DFT results

According to LDA, ScZrRh2 [Fm-3m] has a formation enthalpy of -0.91 eV per atom.

According to LDA, MgMoCl₆ [R-3, No. 148] has a density of states N(E) averaged over approximately E_F ± 0.2 eV of 0.565 states/eV per atom, a spin polarization P close to the Fermi level of 99.99 % and a maximum local spin moment of 1.515 μB.

According to r2SCAN, BaPbBO₃Br [P3, No. 143] (ε_biax = +1.2% in the (0001) plane) has a strain perpendicular to the (0001) plane of -1.200 %.

At the optB86b-vdW level, YTlSTe [R3m, No. 160] shows a mean atomic volume of 29.9 Å^3/atom.